Calculated properties

Cu2HfTe3 (No. 12)
functional: r²SCAN
calculated band-gap energy: 0.0 eV

BaNiP2 (No. 63)
functional: HSE06
calculated band-gap energy: 0.5 eV

Li2BaAg2S3 (No. 115)
functional: HSE06
calculated band-gap energy: 2.2 eV

CsNa2Pb2Cl7 (I4/mmm)
functional: HSE06
calculated band-gap energy: 3.2 eV